Computed values

At the ωB97M-V/SMD//B3LYP-D4 level, the second transition state in the aqueous cleavage of the P-F bond of [PH(O)2-F]⁻ by acid hydrolysis with H3O⁺ (3 further explicit waters, etchant at 1 mol/L, associative path; at this point: H transfer) shows a Wiberg bond index of the P–F bond to the leaving group of 0.42, an intrinsic atomic orbital partial charge on the central phosphorus atom of 1.98 e and an IAO partial charge of the leaving fluorine atom of -0.67 e.

According to ωB97M-V/SMD//B3LYP-D4, the first intermediate in the aqueous cleavage of the P-F bond of [PH(O)2-F]⁻ by acid hydrolysis with H3O⁺ (3 further explicit waters, etchant at 1 mol/L, associative path; at this point: adduct) has a Wiberg bond index of the P–F bond to the leaving group of 0.40, an intrinsic atomic orbital partial charge on the central phosphorus atom of 1.97 e and an IAO partial charge of the leaving fluorine atom of -0.68 e.